Calculated properties

Crystal; Space group; System; Method; Remark; Result
double perovskite Ba₂CdTeO₆(110) surface; -; 8.8 Å slab; HSE06; -; surface energy per unit area 1.02 J m-2
Pt₂Se₃Te; No. 6; neutral platinum monovacancy (V_Pt) (next to 4 Se and 2 Te), 24 atoms/cell; r2SCAN+D3(BJ); doubtful: the cell, or its vacuum, may be too small for this result; DOS within ~0.4 eV of E_F 0.326 states/eV per atom
Sr₄N₂BrI; No. 166; neutral strontium monovacancy (V_Sr) (site 2 of 2), 32 atoms/cell; r²SCAN; -; "M_tot per cell 2 μ_B; highest spin moment of any atom 0.615 μ_B"
LaNi2Ga; -; (10-10) film, about 11 Å thick (on the ordered crystal's own axes), with Y for the outermost La; HSE06; -; calculated energy gap 0.00 eV
Hf₃Co₈Cu; No. 160; neutral cobalt monovacancy (V_Co) (site 4 of 4), 36 atoms/cell; PBEsol; -; "mean radial shift ⟨Δr⟩ of the defect's first neighbours (negative if inward) -0.024 angstrom; maximum host-atom displacement 0.085 angstrom"
WV2O6; P42/mnm; (100) surface, 9.3 Å film; HSE06; doubtful: the run may have ended in a false, metastable or unconverged electronic or spin state; net magnetization 0.44 Bohr magnetons per atom
Co₂CuAl₃; No. 123; -; MS1; doubtful: the cells may be in different spin or electronic states, so their differences needn't come from the stated change; DOS within ~0.2 eV of E_F 0.352 states/eV per atom
HfZrVS6; R3; neutral V-on-Hf antisite, 36-atom cell, from the pure elements; rVV10; -; formation energy 2.18 eV
La4InCl5; C2/m; neutral La vacancy (next to 4 Cl and 2 In), 30-atom cell; TM; -; DOS within ~0.4 eV of E_F 0.485 states/eV per atom
CdZn₆S₇; No. 160; phosphorus-on-sulfur substitution (P_S) (site 4 of 7), on 1 of 21 sublattice sites; r²SCAN; -; "lattice parameter along the a axis 3.848 angstrom; c 66.65 angstrom; average distance from the impurity site to the 4 nearest atoms 2.314 angstrom; volume change per atom 0.097 %"
TiW2NbSe8; P-6m2; Ta substituting for W, 1 in 8; rVV10; -; DOS within ~0.4 eV of E_F 0.472 states/eV per atom
LaCuSe₂; No. 14; phosphorus-on-selenium substitution (P_Se) (3-fold site), on 1 of 16 sublattice sites; PBEsol; -; substitution energy E_sub 1.41 eV
Ta₂MoCo₉; No. 164; neutral tantalum monovacancy (V_Ta), 36 atoms/cell; TM; doubtful: the average over energy may be far from the value at the Fermi level itself, and can even change the other way; DOS within ~0.4 eV of E_F 1.087 states/eV per atom
Y₂Mn₂Ga₂B; No. 12; -; r²SCAN; -; "DOS within ~0.4 eV of E_F 0.593 states/eV per atom; polycrystalline shear modulus in the Voigt-Reuss-Hill approximation 59.92 GPa; E_VRH 153.5 GPa; VRH Poisson's ratio 0.281; longitudinal sound speed in the polycrystalline material 5.611 km s⁻¹; shear sound speed (polycrystalline) 3.099 km s⁻¹"
LaYPS; No. 160; neutral yttrium monovacancy (V_Y), 52 atoms/cell; OFR2; -; DOS within ~0.4 eV of E_F 0.315 states/eV per atom
CuFe₂S₃; No. 62; neutral copper monovacancy (V_Cu), 24 atoms/cell; vdW-DF-C09; -; "DOS within ~0.4 eV of E_F 0.736 states/eV per atom; M_tot per cell 0.016 μ_B; highest spin moment of any atom 0.052 μ_B"